First-principles data

product-side complex on the gas-phase ligand-exchange pathway from Ti(C2H5)Cl3 + Zn(C2H5)2 to Ti(C2H5)2Cl2 + Zn(C2H5)Cl, singlet spin state
functional: ωB97X-D3(BJ)
d(Ti–Cl) for the bond broken by the reaction: 2.48 Å
Mayer bond index of the Ti-Cl bond that the reaction cleaves: 0.58
d(Zn–C) for the bond broken by the reaction: 4.59 Å
Mayer bond index of the Zn-C bond that the reaction cleaves: 0.00
r(Ti–C) for the bond made in the reaction: 2.04 Å
Mayer bond order of the Ti–C bond formed in the reaction: 1.14

gaseous Hf(CH3CH(CH3)O)F3
functional: ωB97X-D3(BJ)
dipole moment μ: 3.36 D

4H-CSi, fluorine–silicon complex (F_i–Si_C), at a hexagonal (h) C lattice site, total spin moment 1 μB in the 0 charge state and 0 μB in the -1 charge state
functional: HISS
remark: one charge is never the lowest (negative U); such barriers missed their lab check, and real ones can be far lower
electron capture barrier Eb (classical, CCD, initial charge state q = 0): 1.41 eV
Eb (Marcus), electron capture, q = 0: 0.82 eV
Eb (Marcus), hole capture, q = -1: 0.17 eV

the aqueous equilibrium [Co(H2O)6]³⁺ + Br⁻ ⇌ [CoBr(H2O)5]²⁺ + H2O
functional: ωB97M-V/SMD//B3LYP-D4 with no outer waters
remark: this method missed its lab check; the method's mean absolute error on like measurements is 9.3 log units; a species may have a lower form
log stability constant (log₁₀ K) at 25 °C: 11.3
ΔG°_rxn(25 °C): -64.7 kJ mol⁻¹

Hf_Ti substitutional defect in amorphous TiB2, site average
functional: DFT-r2SCAN
remark: not checked against measurements; a learned potential made the glass
substitution energy with bulk Hf and bulk Ti as reference states: 0.39 eV

a-InZnO (In:Zn = 1:2), O atom (bonded to 1 In and 3 Zn; 3.06 Å from the defect) at an O vacancy (charge +2; the missing O was bonded to 2 In and 2 Zn; nearest metals In at 2.4 Å, Zn at 2.5 Å, Zn at 2.7 Å, In at 2.8 Å and Zn at 2.9 Å)
functional: LAK on r2SCAN geometries
remark: such values missed their lab check; a learned potential made the glass; includes a lasting rearrangement of the glass
¹⁷O quadrupole coupling C_Q (eQV_zz/h): -2.29 MHz

rutile GeO2 (P42/mnm), Co on Ge's site, charge 0, spin 1/2, about D2h symmetry, nucleus: O with 3 Ge at 1.87 to 1.94 Å, 4.3 Å from the atom with the most spin, mean of 2 alike
functional: DFT-HSE06
a_iso(¹⁷O): 0.46 MHz
¹⁷O dipolar hyperfine coupling T (A∥ = a_iso + 2T): 0.76 MHz
electric quadrupole interaction constant eQV_zz/h of O-17: 8.26 MHz
quadrupolar asymmetry parameter ηQ: 0.14
Voronoi spin population of the atom: -0.004 electrons
p contribution to the site's PAW-sphere spin magnetisation: -0.004 electrons

germanium dangling bond back-bonded to three germanium atoms near the interface of GeO2 with Ge(001), 1.5 Å into the Ge from interface 2, total charge -1, reaction: Ge-H → H in one of that atom's back bonds
functional: DFT-HSE06
remark: one path at one site in one model; not checked against measurements
energy of the transition state relative to the neutral passivated site alone and an electron at the conduction edge of Ge: 1.38 eV
energy of the final state relative to the neutral passivated site alone and an electron at the conduction edge of Ge: 1.04 eV

loss of the acetylacetonate ligand from Al(CH3CH(CH2)CH3)(acac)* to give Al(CH3CH(CH2)CH3)* and acac* on Al/Ru-terminated RuAl(110), acac: acetylacetonate
functional: r2SCAN+rVV10//rev-vdW-DF2
remark: this method puts whole depositions too far uphill; the slab's lower magnetic state isn't used
reaction energy with each species adsorbed separately: 0.68 eV

NTa (#225), unsupported (111) film with a thickness of 0.64 nm, made, 5-atomic-layer slab, Ta termination on both surfaces, 300 K, current ∥ [10-1]
functional: PBEsol on rescaled r2SCAN geometries
remark: not checked against measurements
ballistic conductance per unit width: 6.25 G₀/nm
ballistic conductance per unit cross-sectional area: 0.766 ×10¹⁵ S/m²
bulk-normalized ballistic conductance per area: 0.460
conductivity relative to bulk at the same constant relaxation time: 0.203

cubic O3Y2 (#206), nickel-on-yttrium substitution (NiY), 6-coordinate Y site, mean Y–O bond length 2.28 Å, spin-only moments 1 μB (charge -2) and 0 μB (charge -3), charge -3 in a higher-lying local minimum
functional: DFT-HSE06
remark: it has rearranged away from the named sites; a lower electronic state was found; one charge would lose its carrier to a band; one vibration describes it poorly; such barriers missed their lab check, and real ones can be far lower
electron capture barrier Eb (classical, CCD, initial charge state q = -2): 0.45 eV
Eb (Marcus), electron capture, q = -2: 0.39 eV

NH3 adsorbed on Si-terminated TaSi2(10-12) precovered with 7.9 N per nm², 1.53 nm² cell
functional: r2SCAN+rVV10//rev-vdW-DF2
remark: the same calculation in rev-vdW-DF2 missed its lab check on clean surfaces; the surface itself rearranges; the search may have missed a lower arrangement of the layer; may include a further rebuilding of the surface
adsorption energy (negative values indicate binding): -1.76 eV
change in adsorbate binding energy from the clean surface (positive = weakened, negative = strengthened): -0.79 eV

cubic diamond (C), tin–magnesium complex (SnC–MgC), -1 charge state, S = 1/2, symmetry close to C1
functional: r2SCAN on HSE06 geometries
net spin magnetization summed over all C sites: 0.98 electrons
net spin magnetization summed over all Mg sites: 0.01 electrons
net spin magnetization summed over all Sn sites: 0.01 electrons

aqueous oxidation of the Si-Sb bond of SiF3-SbH2 (a cluster model of antimony-doped silicon) by HO2⁻, stepwise oxidative pathway, 1 M etchant, 3 added explicit waters
functional: PBE0-D3(BJ)/SMD//B3LYP-D4
remark: this method missed its lab check; the change with temperature is unreliable
log10 of the Eyring rate constant per bond (s⁻¹) at 80 °C and 1 M etchant: 8.2

reactant complex of the gas-phase ligand exchange MoHCp(CO)3 + Al(CH3)3 → MoH(CH3)(CO)3 + Al(CH3)2Cp, singlet spin state
functional: r2SCAN-D4//ωB97X-D3(BJ)
remark: not checked against measurements
ΔH_298 with respect to the isolated reactants: -34.3 kJ mol⁻¹

HfO2 (#29), hydrogen–yttrium complex (H_i–Y_Hf), most stable geometry for each charge state
functional: DD-r2SCAN
remark: the supercell may bias an open shell's anisotropy; not checked against measurements
biaxial strain coefficient of the formation energy ((001) plane, tensile strain positive) in charge state +1, Fermi energy at the valence-band maximum: -158 meV/%
strain sensitivity of the charged-state formation energy at the VBM, q = +1, uniaxial tensile stress along [100], signed per unit tensile strain: -39 meV/%

unsupported (101) thin film of I41/amd anatase TiO2 with a thickness of 6 metal-atom layers, 2x1 cell, bare film, Si-doped at 1 Ti sites, cell area 39 Å², dopants at the surface cation sites
functional: r2SCAN on r2SCAN+rVV10 geometries
remark: not checked against measurements
solution energy (taking up α-cristobalite and giving off rutile TiO2): 1.075 eV per Si
change in vacuum-level discontinuity on dopant incorporation (surface near the dopants minus remote surface): 0.19 eV

HCO on CH2CHCHCH2-precovered Ru(0001) (2.0 CH2CHCHCH2/nm²), A = 1.02 nm²
functional: rev-vdW-DF2
remark: an adsorbed state may be short-lived
adsorbate net charge from Bader charge analysis: -0.67 e
change in surface work function after adsorption: 0.02 eV
highest unscaled harmonic adsorbate frequency ω_max: 2847 1/cm

gaseous NbCl4(NHMe), name: tetrachloro(methylamido)niobium
functional: binary-encounter-Bethe (BEB) theory on G0W0 levels//ωB97X-D3(BJ)
remark: not checked against measurements
electron-impact TICS at 12 eV: 0.465 Å²
electron-impact TICS at 15 eV: 3.48 Å²
electron-impact TICS at 20 eV: 9.29 Å²
electron-impact TICS at 30 eV: 16.9 Å²
electron-impact TICS at 50 eV: 22.8 Å²
electron-impact TICS at 70 eV: 23.8 Å²

added Fe atom in a-Si3N4, q = 0, ensemble mean over amorphous models, lowest-energy site in each
functional: DFT-r2SCAN
remark: this method missed its lab check; a learned potential made the glass; the guest binds to a flaw of the glass in some cells; charge or spin leaves the guest in some cells; an electronic state is unsure
shortest interatomic distance from Fe: 2.00 Å

HfO4Zr (#4), erbium-on-zirconium substitution (ErZr), ordered structure, atoms exchanged with the bulk elements
functional: DFT-HSE06
remark: a hybrid suits this metal reservoir poorly; the guest's 4f shell is frozen; not checked against measurements
defect formation energy with EF halfway between the VBM and CBM: 0.70 eV
q minimizing the formation energy E_f(q) at EF = Eg/2 above the VBM: -1 e
formation energy (charge +1, Fermi level at VBM): 1.81 eV
formation energy (charge -1, Fermi level at VBM): 3.57 eV

AlN (amorphous), reaction Al-N + CH3OH → Al-OCH3 + H-N of one molecule with one Al-N bond, at a typical 1.89 Å Al–N bond (attacked Al with CN = 4 to N, leaving N bound to 4 Al, angles 100°, 121° and 122° to the bond), final state
functional: r2SCAN+rVV10
remark: a learned potential made the glass; other bonds change too; the molecule falls apart with no barrier; the attacked bond doesn't fully break
distance between the attacked Al and the leaving N: 1.98 Å
distance of the molecule's oxygen atom from the attacked aluminum atom: 2.22 Å
r(O_mol···H_transferred): 2.54 Å
distance between the leaving N and the transferred H: 1.03 Å

Ru/o-Hf0.5Zr0.5O2/Ru stack in short circuit ((111)-oriented Pca2_1 film, (0001)-oriented metal), 6 cation planes thick, ordered alloy, hcp Ru strained to fit the film, abrupt single-domain model, polarization counted from cubic fluorite, with Mo in place of the metal of the electrode's first plane at its top interface, polarized away from the top interface, planes counted from the interface that the polarization points away from
functional: r2SCAN+rVV10
remark: not checked against measurements
local density of states at the Fermi energy in cation plane 1: 0.090 per eV per cation
local density of states at the Fermi energy in cation plane 2: 0.0044 per eV per cation
local density of states at the Fermi energy in cation plane 3: 0.00024 per eV per cation
local density of states at the Fermi energy in cation plane 4: 0.00035 per eV per cation
local density of states at the Fermi energy in cation plane 5: 0.0063 per eV per cation
local density of states at the Fermi energy in cation plane 6: 0.13 per eV per cation

a-GaZnO (Ga:Zn = 1:5), O atom (neighbours Zn at 1.95 Å (which has 4 O), Zn at 1.97 Å (4 O), Zn at 2.00 Å (4 O), Zn at 2.14 Å (4 O)), melt-quench model no. 5, without defects
functional: r2SCAN ΔSCF
remark: not checked against measurements; a learned potential made the glass
O 1s XPS binding energy shift vs. the mean over O atoms in the defect-free film: -0.19 eV

Y-substituted polar orthorhombic Hf0.75Zr0.25O2 with Y on 12.5% of cation sites and 3.12% of the O sites vacant to compensate it, zero stress, single Hf21Zr7Y4O62 SQS, single domain, axis 1 ∥ long axis, axis 3 ∥ P (fluorite reference)
functional: DFT-HSE06
remark: not checked against measurements
stiffness matrix element C11: 325 GPa
stiffness matrix element C22: 388 GPa
stiffness matrix element C33: 392 GPa
stiffness matrix element C23: 130 GPa
stiffness matrix element C13: 103 GPa
stiffness matrix element C12: 135 GPa

gallium- and lanthanum-codoped wurtzite AlN, with 16.7% and 16.7% of cation sites occupied, respectively, fully relaxed, one Al32Ga8La8N48 SQS, uniform switching through the layered hexagonal (P6_3/mmc) structure
functional: r2SCAN+rVV10
average volume per cation in the transition-state structure: 23.45 Å3
(c/a)_TS: 1.319
computed electronic band gap (at the transition state): 2.03 eV

the sublimation Ba2(C9H19N4)4(s) → Ba2(C9H19N4)4(g) (C9H19N4 has SMILES CC(=CC(C)=NN(C)C)[N-]N(C)C), molecular crystal, space group P-1, 1 formula unit per primitive cell
functional: rev-vdW-DF2
remark: this method missed its lab check on differences between like compounds
ΔE_ZPE (gas minus crystal): -5.4 kJ mol⁻¹

Mn-doped Σ7 (321)[-111] symmetric tilt grain boundary of bcc Mo, replacing Mo, 2.69 solute atoms per nm²
functional: DFT-r2SCAN
remark: the solute changed the boundary's structure; the functionals differ on the solute's moment
local magnetic moment on the Mn solute: 2.65 Bohr magnetons

a-GaZnO (Ga:Zn = 2:1), Ga atom (bonded to 4 O; 2.74 Å from the defect) at interstitial H (charge -1; as a hydroxyl; nearest metals Zn at 2.3 Å, Ga at 2.4 Å, Ga at 2.5 Å, Ga at 2.7 Å and Ga at 2.8 Å)
functional: LAK on r2SCAN geometries
remark: such values missed their lab check; a learned potential made the glass; metals trap two of the electrons; includes a lasting rearrangement of the glass
⁷¹Ga C_Q: 30.3 MHz

α-Al2O3 (R-3c), Mg on Al's site next to Zr on Al's site, charge +1, spin 1/2, about C1 symmetry, nucleus: Al with 6 O at 1.85 to 1.96 Å, 1.94 Å from the atom with the most spin
functional: PBEsol on HSE06 geometries
quadrupole coupling constant CQ(²⁷Al): 3.08 MHz
Voronoi spin population of the atom: -0.003 electrons

GaInO4Zn, knocked-on oxygen atom, layered, Ga/Zn-ordered structure, axes b < a < c, bonded to 3 In and 1 Zn, 182-atom cell at 0 K, kicked along [0.04 1 0.49], 31° from pointing at a bonded neighbour, on a line that passes 1.1 Å from the O atom 2.6 Å ahead, one trajectory after a recoil of 20.6 eV
functional: PBEsol on r2SCAN geometries
remark: not checked against measurements; may be off, as a trajectory didn't conserve energy well
highest potential energy of any trajectory frame, referenced to the ideal crystal: 14.50 eV

amorphous In-Ga-Zn oxide (In:Ga:Zn = 2:3:1), In atom (bonded to 5 O and 1 H; to 6 O without the defect; 2.16 Å from the defect) at an O vacancy holding two H (charge +2; as one H on metal and a hydroxyl; the missing O was bonded to 1 In, 2 Ga and 1 Zn; nearest metals Ga at 1.8 Å, Ga at 2.3 Å, In at 2.4 Å, Zn at 2.8 Å and Ga at 3.4 Å)
functional: HSE06 on r2SCAN geometries
remark: such values missed their lab check, which had only other elements; a learned potential made the glass
¹¹⁵In nuclear quadrupole coupling constant (C_Q): 281 MHz